Simulation summary

trigonal Mo2Zn in P-3m1, No. 164, on the lattice of Mo2Al by MS2 => calculated band gap E_g 0.00 eV
CdHg2ZnTe4 in R3m by DFT-r2SCAN (remark: doubtful) => κ_l,avg (300 K) 1.147 W m-1 K-1, c-axis lattice thermal conductivity at 300 K 0.817 W m-1 K-1, direction-averaged lattice contribution to the thermal conductivity at 300 K with every element isotopically pure 1.155 W m-1 K-1
LaZn2Al2 in P4/mmm, on the lattice of SrZn2Al2 by DFT-r2SCAN => intrinsic resistivity at 300 K 16.8 μΩ·cm
tetragonal CaCo2Si2 in I4/mmm, No. 139, +2% uniaxial strain along [110] by DFT-PBEsol => DOS near E_F (about ±0.2 eV) 0.465 states/eV per atom, ΔE vs. the undeformed cell 4.261 meV per atom, uniaxial stress σ (positive in tension) 4.531 GPa
rhombohedral BeZnSe2 in R-3m, No. 166 by DFT (LDA) => formation enthalpy -0.35 eV atom⁻¹
orthorhombic Zr6Cr3NiIr2 in Cmmm, No. 65 by DFT-r2SCAN => volume per atom 17.4 A^3/atom
monoclinic Rb2NaGaI4 in P2/m, No. 10, at 2 GPa by DFT-r2SCAN => a 8.169 Å, b-axis lattice constant 4.682 Å, unit cell dimension c 8.383 Å, crystal density 4.217 g/cm^3, nearest-neighbor distance averaged over all atoms 3.278 Å, shortest I nearest-neighbour distance 3.188 Å
FeCo3Pd2 in P2/m by DFT-PBEsol => formation enthalpy 0.07 eV atom⁻¹
rhombohedral PdNi2Ge4 in R-3m, No. 166, +1.5% biaxial strain in the (0001) plane by GAM => DOS near E_F (about ±0.2 eV) 0.365 states/eV per atom, ΔE vs. the undeformed cell 4.136 meV per atom, mean in-plane stress σ_∥ (positive = tensile) 2.903 GPa
tetragonal WNbSi4 in P4/nmm, No. 129 by PET-OMat-S (machine-learned potential) => c44 160.5 GPa, Poisson's ratio ν_H in the Hill approximation 0.206, polycrystalline longitudinal sound velocity 6.971 km/s, polycrystalline transverse sound velocity 4.241 km/s, elastic Debye temperature θ_D 575.5 K
hexagonal V2ZnN in P63/mmc, No. 194, on the lattice of Ti2ZnN by DFT-r2SCAN => nearest-neighbor distance averaged over all atoms 2.235 Å, V-site bond length averaged over the 3 nearest neighbours 2.022 Å
hexagonal BaTlS6I in P-6m2, No. 187 by SevenNet-0 (machine-learned potential) => lowest optical phonon frequency at Γ (imaginary shown as negative) -39.37 cm^-1
monoclinic MoF3 in C2/m, No. 12 by LC-ωPBE => calculated band gap E_g 5.89 eV
trigonal Li2ZrF6 by PET-MAD-S 1.6+D3(BJ) (machine-learned potential) => formation enthalpy -3.73 eV atom⁻¹
monoclinic Cs2CaCd2Se4 in C2/m, No. 12, -2% biaxial strain in the (010) plane by DFT-HSE06 => calculated minimum direct band gap 2.429 eV
cubic TiCu2Zn in Fm-3m, No. 225 by DFT-PBEsol => volume per atom 12.9 A^3/atom